{"compound": "Mn4CuGaC2", "space_group": "P-6m2", "method": "DFT-PBEsol", "E_form [eV/atom]": -0.09}
{"compound": "CrPtNi6", "space_group": "P4/mmm", "method": "PET-OMat-S (machine-learned potential)", "E_form [eV/atom]": -0.03}
{"compound": "V2Al", "space_group": "I4/mmm", "method": "OFR2", "E_form [eV/atom]": -0.21}
{"compound": "Ag7Au", "space_group": "C2/m", "method": "DFT-r2SCAN", "E_form [eV/atom]": -0.03}
{"compound": "IrSb", "space_group": "P6_3/mmc", "method": "TM", "E_form [eV/atom]": -0.23}
{"compound": "La4ZnAg5", "space_group": "Amm2", "method": "optPBE-vdW", "E_form [eV/atom]": -0.33}
{"compound": "TaNi3AlGa", "space_group": "Pmma", "method": "DFT-r2SCAN", "E_form [eV/atom]": -0.43}
{"compound": "In4Ga2P3As3", "space_group": "P3m1", "method": "GAM", "E_form [eV/atom]": -0.14}
{"compound": "Ba2Mg6Si2Ge", "space_group": "Ima2", "method": "PET-OMat-S (machine-learned potential)", "E_form [eV/atom]": -0.26}
{"compound": "NbCu2", "space_group": "Immm", "method": "LDA+SOC", "remark": "doubtful: it includes the strain energy of another functional's geometry", "E_form [eV/atom]": 0.14}
{"compound": "Ta4NbMo5", "space_group": "P4/mmm", "method": "DFT-PBEsol", "E_form [eV/atom]": -0.18}
{"compound": "HfMoSi3C5", "space_group": "P3m1", "method": "DFT-r2SCAN", "E_form [eV/atom]": -0.08}